First-principles data

## bare Si(100) p(2x2) slab with tilted dimers, one impact of a neutral 25 eV F atom, at normal incidence, lateral offsets 1.79 Å from Si at the top and 0.84 Å from Si 1.4 Å down from the top, surface at 0 K
r2SCAN molecular dynamics results
remark: not checked against measurements; not converged with the k-mesh; one trajectory, not a mean
relaxed depth of the remaining F relative to the host's highest atom, positive below: 4.0 angstrom
post-relaxation number of broken bonds between the remaining slab atoms: 4
number of new slab bonds among the atoms that stay, after relaxing: 6